When the (V_N + V_B) complex in zincblende boron nitride (charge +1, spin 1/2, about Cs symmetry, nucleus: B with 4 N at 1.52 to 1.58 Å, 1.52 Å from the atom with the most spin, mean of 2 alike) is calculated with r²SCAN on HSE06 geometries (remark: in a test radical the isotropic part was over 25% off the all-electron value), the ¹¹B Fermi contact term A_iso is -20.3 MHz and the dipolar hyperfine coupling T of ¹¹B (A∥ = a_iso + 2T) is 2.76 MHz. We ran HSE06 on B_Si in 4H-silicon carbide (P63mc) (4H polytype, charge 0, spin 1/2, on the hexagonal site of Si, about Cs symmetry, nucleus: B with 3 C at 1.65 to 1.66 Å, part of the defect, 2.41 Å from the atom with the most spin) (remark: in a test radical the isotropic part was over 25% off the all-electron value) and found that its ¹¹B Fermi contact term A_iso is -3.15 MHz and its dipolar hyperfine coupling T of ¹¹B (A∥ = a_iso + 2T) is 2.08 MHz. When the (Ga_Si + B_Si) complex in quartz (silica) (P3221) (charge -1, spin 1/2, about C1 symmetry, nucleus: B with 4 O at 1.43 to 1.53 Å, part of the defect, 1.53 Å from the atom with the most spin) is calculated with r²SCAN on HSE06 geometries (remark: in a test radical the isotropic part was over 25% off the all-electron value), the ¹¹B Fermi contact term A_iso is -18.9 MHz and the dipolar hyperfine coupling T of ¹¹B (A∥ = a_iso + 2T) is 2.80 MHz.